DFT results

Within DFT-LDA, the (110) face of tetragonal CuAl4 (I4/mmm, tetragonal) (thickness t = 6.0 Å) is found to have a work function φ of 4.6 eV.

Within v2-sregTM, the (100) face of tetragonal TiTa2Ge2 (P4/mbm, tetragonal) (thickness t = 13.4 Å) is found to have a work function φ of 4.4 eV.